BaMgAu2 [R-3m] was studied in MACE-MPA-0 (machine-learned potential), where its Hill shear modulus equals 18.82 GPa, its aggregate Young's modulus Y (VRH) equals 48.37 GPa, its elastic stiffness constant C11 equals 70.83 GPa, its elastic stiffness constant C12 equals 30.51 GPa, its elastic stiffness constant C13 equals 21.90 GPa and its elastic stiffness constant C33 equals 53.03 GPa. ordered Hf0.5Zr0.5Se2 [P2/m] was studied in r2SCAN+D3(BJ), where its Hill shear modulus equals 18.10 GPa, its aggregate Young's modulus Y (VRH) equals 46.05 GPa and its mixing enthalpy with respect to R-3m ZrSe2 and R-3m HfSe2 equals 0.776 meV per atom. Within SevenNet-0 (machine-learned potential), ordered ZrTe0.5Se0.5 [Pmc21] is found to have a Hill shear modulus of 35.86 GPa, an aggregate Young's modulus Y (VRH) of 94.93 GPa, a highest zone-center phonon frequency of the computed cell of 196.2 cm⁻¹, a ν_VRH of 0.324, a longitudinal sound velocity vl (polycrystalline) of 4.465 km/s and a S-wave velocity of the polycrystalline material of 2.280 km/s. Sb4In2Se7SCl2 [P1] was studied in PET-OMAD-S (machine-learned potential), where its Hill shear modulus equals 22.17 GPa, its aggregate Young's modulus Y (VRH) equals 56.84 GPa, its highest zone-center phonon frequency of the computed cell equals 248.7 cm⁻¹, its mixing enthalpy with respect to C2/m Sb2InSe4Cl and C2/m Sb2InS4Cl equals 3.175 meV per atom, its ν_VRH equals 0.282 and its longitudinal sound velocity vl (polycrystalline) equals 3.526 km/s.